First-principles data

a 2-atom Ag cluster on monolayer 1T-SnS2, lowest flat-lying form by r²SCAN+rVV10 → shortest Ag-Ag distance within the cluster 2.69 Å, shortest distance to a surface S atom 2.52 Å, net Bader charge on the cluster 0.66 e, net Hirshfeld spin moment on the cluster 0.5 μB, adhesion energy against the free cluster frozen in this shape (positive if bound) 1.53 eV